{"formula": "[Y(C2H4NO2)(OH)(H2O)5]+ in water", "case": "dodecahedral, singlet, ligand bound by 1 amine N and 1 carboxyl O; ligand, in any protonation state: glycinate", "xc": "ωB97M-V/SMD//B3LYP-D4 with no outer waters", "Wiberg bond order from Y to the ligand's carboxyl O": 0.40, "Wiberg bond order from Y to the ligand's amine N": 0.30, "Wiberg bond order from Y to hydroxide": 0.67, "lowest Wiberg bond order from Y to water": 0.25, "highest Wiberg bond order from Y to water": 0.29}